r2SCAN+U+rVV10 predicts that triclinic Au1 Cl8 Fe2 Tl1 (P-1) has a valence-band separation Ev1 − Ev2 within the VBM spin channel of 0.03 eV. r2SCAN+rVV10 predicts that the 197Au Mössbauer spectrum of orthorhombic Au1 K2 Se4 V1 (Fddd) has a quadrupole splitting (QS) at the Au site of -1.28 mm/s, an electric field gradient Vzz at Au of -12.0 ×10²¹ V/m² and a ηQ(Au) of 0.14. r²SCAN gives rhombohedral Ca3 Ir2 Zn1 (R-3c) an electric field gradient Vzz at Ir of -20.0 ×10²¹ V/m² and a ηQ(Ir) of 0.00. r2SCAN+rVV10 gives tetragonal Mg1 Sb2 Y1 (P4/nmm) a cell volume per atom of 25.6 Å3/atom. r²SCAN gives rhombohedral Al1 Ba2 Pt1 Zn6 (R-3m) an electric field gradient Vzz at Pt of 5.42 ×10²¹ V/m² and a ηQ(Pt) of 0.02. r2SCAN + spin-orbit coupling predicts that tetragonal K2 Mn1 O7 V2 (P-421m) has an anisotropy constant K of 0.0062 MJ/m³ and a magnetocrystalline anisotropy (MCA) of 0.0080 meV per magnetic atom. r2SCAN + spin-orbit coupling predicts that tetragonal Ag1 Au1 Ga1 Mn1 (P-4m2) has an orbital moment per Mn atom (M ∥ c) of 0.006 μ_B and an orbital moment of Mn for a-axis magnetisation of 0.005 μ_B. r2SCAN with HSE06 band edges gives Mn on Hf's site in Mg2HfO4 (C2/m) (in the growth that favours it most) (remark: further charges may be stable) an E_f(q = +3, EF = E_VBM) of 1.86 eV, an E_f(q = +1, EF = E_VBM) of 1.53 eV, an E_f(q = 0, EF = E_VBM) of 1.27 eV, an E_f(q = -1, EF = E_VBM) of 4.03 eV and an E_f(q = -2, EF = E_VBM) of 8.14 eV. r2SCAN + spin-orbit coupling gives MgFeRh (P4/nmm) an orbital moment per Fe atom (M ∥ c) of 0.055 μ_B, an orbital moment per Rh atom (M ∥ c) of 0.042 μ_B, an orbital moment of Fe for a-axis magnetisation of 0.053 μ_B and an orbital moment of Rh for a-axis magnetisation of 0.042 μ_B. r²SCAN gives monoclinic Ce2 Ni1 Se4 (P21/m) a ⟨V_Bader⟩(Ce) of 20.6 Å³, a ⟨V_Bader⟩(Ni) of 13.1 Å³ and a ⟨V_Bader⟩(Se) of 28.1 Å³. r²SCAN predicts that the 197Au Mössbauer spectrum of tetragonal Au2 Bi1 Sr5 (I4/mcm) has a quadrupole splitting (QS) at the Au site of -1.18 mm/s, an electric field gradient Vzz at Au of -11.1 ×10²¹ V/m² and a ηQ(Au) of 0.19. r2SCAN + spin-orbit coupling predicts that tetragonal Al5 Mn2 Zr1 (I4/mmm) has an orbital moment per Mn atom (M ∥ c) of 0.019 μ_B and an orbital moment of Mn for a-axis magnetisation of 0.020 μ_B.